DFT results

NaIn2SbO6 (R3) by r2SCAN shifted to the HSE06 gap → absorption threshold for vertical transitions at α = 1 μm⁻¹ 3.75 eV, theoretical absorption onset energy minus bandgap 0.55 eV, absorption threshold for vertical transitions at α = 10 μm⁻¹ 4.46 eV, coefficient of direct absorption for 589 nm light 0.00 per μm, maximum theoretical PV efficiency for a 0.5-micrometer-thick absorber (direct absorption only) 0.9 %
C18H10Br2N2O4 (P2_1/c) by r2SCAN+rVV10 → mean C Bader volume 9.5 Å³, mean H Bader volume 5.6 Å³, mean O Bader volume 17.9 Å³, mean N Bader volume 12.7 Å³, mean Br Bader volume 37.1 Å³
Cu7S2Se2 (Cmmm) by r2SCAN meta-GGA → average interband dielectric loss factor ε″ over the 800–2500 nm band 3.1
Br8RaSn3 (R-3m) by HSE06 hybrid DFT → theoretical bandgap energy 2.66 eV